| Crystal | Space group | System | Theory | Silver vacancy migration energy Em (machine-learning interatomic potential) [eV] | Em(V_Ag) for 3D percolation (MLIP) [eV] |
|---|---|---|---|---|---|
| AgMgGaF6 | Imma, No. 74 | ion: Ag, by: vacancy | the learned potential PET-MAD (on structures that it relaxed and DFT didn't) | 0.30 | 0.56 |